Crystal	Method	Remark	Gibbs free energy change on adsorption (harmonic) at 200 °C and 10 Pa [eV]	Gibbs free energy change on adsorption (harmonic) at 300 °C and 10 Pa [eV]	Gibbs free energy change on adsorption (harmonic) at 400 °C and 10 Pa [eV]
BHI2 adsorbed on Mo(321)	RPBE//rev-vdW-DF2	the same calculation in rev-vdW-DF2 missed its lab check on binding energies; some starts fell apart, so it may be short-lived	0.76	1.02	1.27
TiI4 adsorbed on Al-terminated Al3Ti(110)	optB88-vdW//rev-vdW-DF2	the same calculation in rev-vdW-DF2 missed its lab check on binding energies	-1.03	-0.75	-0.48
SiFI3 adsorbed on Si-terminated NbSi2(10-12)	r²SCAN+rVV10//rev-vdW-DF2	the same calculation in rev-vdW-DF2 missed its lab check on binding energies	0.62	0.88	1.15
AlH3 adsorbed on RhAl(110) exposing both Al and Rh atoms	RPBE//rev-vdW-DF2	the same calculation in rev-vdW-DF2 missed its lab check on binding energies	-1.61	-1.38	-1.16
CH3I on N-terminated ε-TaN(10-11)	optB88-vdW//rev-vdW-DF2	the same calculation in rev-vdW-DF2 missed its lab check on binding energies	-0.41	-0.18	0.04
Al(CH3CH(CH2)CH3)2Cl adsorbed on Al/Sc-terminated Al3Sc(111)	rev-vdW-DF2	this method missed its lab check on binding energies	-0.44	-0.14	0.16
cyclo[CH2CH2CH2CH2CH2CH2CHCH]* on Pt(111)	rev-vdW-DF2	this method missed its lab check on binding energies	-0.39	-0.11	0.18
H2 adsorbed on the Ir (211) facet	optB88-vdW//rev-vdW-DF2	the same calculation in rev-vdW-DF2 missed its lab check on binding energies; some starts fell apart, so it may be short-lived	0.63	0.76	0.89
I2 adsorbed on Si-terminated t-MoSi2(112)	r²SCAN+rVV10//rev-vdW-DF2	the same calculation in rev-vdW-DF2 missed its lab check on binding energies	-0.23	0.00	0.23
CH3NH2 adsorbed on the Ru (10-15) facet	optB88-vdW//rev-vdW-DF2	the same calculation in rev-vdW-DF2 missed its lab check on binding energies	-0.34	-0.10	0.13
Co(CO)4 adsorbed on Al/Co-terminated CoAl(110)	r²SCAN+rVV10//rev-vdW-DF2	the same calculation in rev-vdW-DF2 missed its lab check on binding energies; some starts fell apart, so it may be short-lived; the slab's lower magnetic state isn't used	-2.61	-2.32	-2.02
cyclo[CH2CH2CH2CH2CHCH]/Mo5Si3(110) adsorption system (Si-terminated surface)	rev-vdW-DF2	this method missed its lab check on binding energies	-0.07	0.21	0.48